| compound | symmetry | system | functional | remark | result | experiment |
|---|---|---|---|---|---|---|
| Cu4InGa3O8 | P2/m | - | PBEsol | - | E$_{form}$ -1.3 eV/atom | - |
| MgZrN2 | R-3m | - | PBE | - | cell volume per atom 12 Å^3/atom | - |
| Sn$_2$PtS$_3$Se$_3$ | Cm | - | rVV10 | doubtful | conduction-band effective mass 0.62 mₑ | - |
| NaLiAg8Cl10 | P-1 | - | B3LYP | - | calculated energy gap 3.2 eV | - |
| ZrO2 | - | (100) film, about 10 Å thick, with Se for the outermost O | revPBE | - | VBM depth below vacuum 5.6 eV | - |
| ordered Hf$_{0.25}$Ti$_{0.75}$O$_2$ | C222 | Cl at the O position (site 2 of 3), 1 out of 24 | PBEsol | - | calculated max. energy gap near E$_F$ 2.414 eV; calculated electronic gap between occupied and empty levels 0.000 eV | - |
| body-centered cubic Nb(111) slab | - | slab thickness = 4.8 Å | PBE | - | average nearest-neighbor distance 2.577 Å; vertical distance between the film's topmost and bottommost nuclei 3.331 Å; minimum interatomic distance 2.515 Å | - |
| Hf5Co4Ni | P4/mmm | - | MS2 | doubtful | largest on-site spin moment 1.394 μ_B | - |
| anti-CdCl2-type Cs2O | R-3m | (11-20) surface, 4.1 Å film | LDA | - | EA 1.5 eV | Cs2O (R-3m): electron affinity = 0.6 eV |
| Ti$_3$CrN$_4$ | Pm$\bar{3}$m | Cl at the N position (next to 6 Ti), 6.25% Cl doping | PBEsol | - | near-Fermi-level density of states (DOS, window half-width ≈ 0.4 eV) 0.421 states/eV per atom; spin polarization near E$_F$ 7.94 %; total magnetization of the cell 10.07 μ_B; largest on-site spin moment 2.152 μ_B | - |
| ordered MgS$_{0.5}$Se$_{0.5}$(11$\bar{2}$0) slab | P3m1 | slab thickness = 10.4 Å | revTPSS | - | VBM depth below vacuum 6.4 eV | - |
| GaVC2 | P63mc | (11-20) surface, 8.2 Å film | PBEsol | - | EA 4.0 eV | - |